Computed values

Calculations on RbLaS2 [R-3m, No. 166] (start: r²SCAN) with G0W0 from r²SCAN yield a least direct gap by G0W0 from r2SCAN of 4.36 eV and an excess of the least direct gap over the band gap by G0W0 from r2SCAN of 0.26 eV.

With G0W0 from r²SCAN, we obtain for tetragonal Ba$_{4}$Bi$_{2}$O [I4mm, no. 107] (start: r²SCAN) a least direct gap by G0W0 from r2SCAN of 1.40 eV and an excess of the least direct gap over the band gap by G0W0 from r2SCAN of 0.00 eV.